Simulation summary

DFT (PBEsol) run on IrPd₃(010) slab [P2₁/m], 5.8 Å film finished: γ_surf = 2.28 J/m^2
DFT (PBEsol) run on Al₂Ga₂P₂AsSb(010) slab [Cm], 10.0 Å film finished: IP = 5.10 eV
DFT (PBEsol) run on Sc₃GaN₄ [C2/m] (remark: doubtful: it relaxed to a cell whose proportions differ from the given one's by over 8%) finished: me* = 0.31 m0
DFT (PBEsol) run on Al₃Sb₂P(100) slab [Cmc2₁], 12.5 Å film finished: conduction band minimum below the vacuum level = 4.00 eV